Computed values

PET-OMAD-S (machine-learned potential) run on SnSi5 (P3m1) finished: lowest optical phonon at the zone centre (negative if imaginary) = 57.53 cm⁻¹
MACE-MPA-0 (machine-learned potential) run on ordered Hg₀.₈Zn₀.₂S (R3m) finished: lowest optical phonon at the zone centre (negative if imaginary) = 20.66 cm⁻¹
DFT-PBEsol run on TaMo2 (Cmcm) finished: lowest optical phonon at the zone centre (negative if imaginary) = 119.0 cm⁻¹
PET-OMat-S (machine-learned potential) run on Sn2SiGe3 (P3m1) finished: lowest optical phonon at the zone centre (negative if imaginary) = 39.19 cm⁻¹
MACE-MPA-0 (machine-learned potential) run on PdCo₆ (C2/m) finished: lowest optical phonon at the zone centre (negative if imaginary) = 112.1 cm⁻¹
DFT-PBE run on Mo₂WNb₂ (I4/mmm) finished: lowest optical phonon at the zone centre (negative if imaginary) = 100.0 cm⁻¹
PET-OMat-S (machine-learned potential) run on ordered GeS₀.₇₅Se₁.₂₅ (C2) finished: lowest optical phonon at the zone centre (negative if imaginary) = 27.43 cm⁻¹
PET-MAD-S 1.6 (machine-learned potential) run on Cd₂AsCl (R3m) finished: lowest optical phonon at the zone centre (negative if imaginary) = 35.30 cm⁻¹
PET-OMAD-S (machine-learned potential) run on SnSi₂Ge₃ (I4̄m2) finished: lowest optical phonon at the zone centre (negative if imaginary) = 52.96 cm⁻¹
rev-vdW-DF2 run on ZrHfSe₂Te₂ (C2/m) finished: lowest optical phonon at the zone centre (negative if imaginary) = 57.91 cm⁻¹
DFT (LDA) run on AgCoSb₂ (P3̄m1) finished: lowest optical phonon at the zone centre (negative if imaginary) = 94.16 cm⁻¹
PET-OMat-S (machine-learned potential) run on NbTaAsP (Imm2) finished: lowest optical phonon at the zone centre (negative if imaginary) = 151.4 cm⁻¹
DFT-PBE run on GaAl3N3P (P3m1) finished: lowest optical phonon at the zone centre (negative if imaginary) = 82.59 cm⁻¹
DFT-PBEsol run on Hg5STe4 (Imm2) finished: lowest optical phonon at the zone centre (negative if imaginary) = 17.86 cm⁻¹
MACE-MPA-0 (machine-learned potential) run on TiHfSr₂O₆ (I4/m) finished: lowest optical phonon at the zone centre (negative if imaginary) = -39.98 cm⁻¹
MACE-MPA-0+D3(BJ) (machine-learned potential) run on ordered Sr₀.₂₅Ca₀.₇₅O (C2/m) finished: lowest optical phonon at the zone centre (negative if imaginary) = 139.6 cm⁻¹
MACE-MPA-0 (machine-learned potential) run on W2Co2BP (Pmn21) finished: lowest optical phonon at the zone centre (negative if imaginary) = 104.0 cm⁻¹
PET-MAD-S 1.6 (machine-learned potential) run on Ba4HgCdSn2 (R-3m) finished: lowest optical phonon at the zone centre (negative if imaginary) = 32.10 cm⁻¹
PET-OMAD-S (machine-learned potential) run on MoHfN₂ (P6̄m2) finished: lowest optical phonon at the zone centre (negative if imaginary) = 123.5 cm⁻¹
rev-vdW-DF2 run on SnPbNF (Pmm2) finished: lowest optical phonon at the zone centre (negative if imaginary) = 52.48 cm⁻¹
DFT-PBEsol run on Cu₂AgNi (I4̄m2) finished: lowest optical phonon at the zone centre (negative if imaginary) = 146.7 cm⁻¹
SevenNet-0 (machine-learned potential) run on NiPdGeSi (Pmc2₁) finished: lowest optical phonon at the zone centre (negative if imaginary) = 75.33 cm⁻¹
PET-OMat-S (machine-learned potential) run on AlAgSeTe (Cc) finished: lowest optical phonon at the zone centre (negative if imaginary) = 27.94 cm⁻¹
DFT-PBEsol run on Bi₂AgS₃Br (P2₁/m) finished: lowest optical phonon at the zone centre (negative if imaginary) = 26.73 cm⁻¹